{"compound": "ordered PtSe0.125S0.875", "space_group": "P1, no. 1", "method": "WC", "remark": "doubtful: it includes the strain energy of another functional's geometry", "mixing energy relative to PtS and PtSe in the P42/m structure [meV per atom]": 7.648}